With r2SCAN, we obtain for SiGe (space group F-43m) doped with Tl to 1.5×10²¹ cm⁻³ (6.25% substitution of Ge) (periodically doped ordered alloy, neutral dopants in the -43m-symmetric configuration, cell held at the pristine r2SCAN size and shape) (remark: not checked against measurements) a mean nearest-neighbor distance of Tl of 2.533 Å, a displacement of Tl from the lattice site of 0.00 Å and a mean nearest-neighbor distance of the replaced atom in the undoped host of 2.402 Å.

With r2SCAN+rVV10//rev-vdW-DF2, we obtain for CH2C(CH2)NH adsorbed on Ni-terminated δ-Ni2Si(100) (axes b < a < c) (remark: the same calculation in rev-vdW-DF2 missed its lab check) a formation energy (against CH4(g), NH3(g) and H2(g)) of 2.91 eV.

Calculations on an F atom (bonded to Si of the surface; one of 2 alike) of reacted ClF3 (split into ClFO (with O from the slab, with no bond to the surface) and 2 × F (on Si)) on dehydrated a-SiO<sub>2</sub> surface carrying free OH groups (1.4 per nm²) alongside strained, exposed Si atoms (θ = 0.69 nm⁻²) with PBEsol ΔSCF on r2SCAN+rVV10 geometries (remark: its lab check passed, but had no case like this; one small patch, and a learned potential made the glass; the surface is metastable, as it has a lower form; other products may be lower) yield a core-level F 1s binding energy (from the vacuum level of the adsorbate-free surface, calibrated to one measured line) of 692.43 eV.

With HSE06 ΔSCF on r2SCAN+rVV10 geometries, we obtain for a C atom (in C6H18N3Zr; bonded to 3 H and N; one of 6 alike) of the adsorbed product of the step O-H* + Zr(NMe2)4 → O-Zr(NMe2)3* + HNMe2 on hydroxylated (0001) surface of α-Al<sub>2</sub>O<sub>3</sub> with a bridging OH density of 15.3 nm⁻² (θ = 0.73 nm⁻²) (remark: its lab check passed, but had no case like this; the product may have lower forms) a core-level C 1s binding energy (from the vacuum level of the adsorbate-free surface, calibrated to one measured line) of 289.39 eV.